Crystal	System	Method	Remark	C 1s binding energy (referenced to the vacuum level of the adsorbate-free surface, calibrated to one measured line) [eV]
α-quartz SiO2(0001) with a geminal silanol density of 9.7 nm⁻²	C atom (bonded to 3 H and In; one of 3 alike) of intact adsorbed InMe3, θ = 0.70 nm⁻²	PBEsol ΔSCF on r2SCAN+rVV10 geometries	its lab check passed, but had no case like this	288.70